Computed values

rev-vdW-DF2 predicts that an ordered monolayer of the carboxylic acid C5H10O2 (R-COOH → RCOO* + H*, R = butyl, H* on a surface anion) on bare RuO2(110) (remark: this kind of calculation missed its lab check; r2SCAN+rVV10's magnetism here may be an artefact; at one density or more, not every molecule is bonded to the surface; at one density or more, protons moved, so the layer isn't quite the equation's product; at one density or more, without spin, though the layer may be magnetic) has a packing density with the lowest energy per molecule among 2.55, 3.4 and 5.1 of 2.55 molecules/nm².

rev-vdW-DF2 predicts that an ordered monolayer of the alcohol C18H38O (R-OH → RO* + ½ H2, R = octadecyl) on bare (110)-oriented NiAl surface (remark: this kind of calculation missed its lab check) has a grafting density σ with the lower energy per molecule (tested at 3.46 and 4.33) of 4.33 molecules/nm².

optB88-vdW on rev-vdW-DF2 geometries gives an ordered monolayer of the alkene C13H24 (Si-H* + R-CH=CH2 → Si-CH2CH2R*, R = undec-10-enyl) on H–Si(111) (one H on each surface Si) (remark: this kind of calculation missed its lab check) a packing density with the lowest energy per molecule among 3.13, 3.91 and 5.21 of 3.91 molecules/nm².

optB88-vdW on rev-vdW-DF2 geometries predicts that an ordered monolayer of the thiol C18H38S (R-SH → RS* + ½ H2, R = octadecyl) on bare (100)-oriented ZrN surface (remark: this kind of calculation missed its lab check) has a packing density with the lowest energy per molecule among 3.18, 3.82 and 4.77 of 3.82 molecules/nm².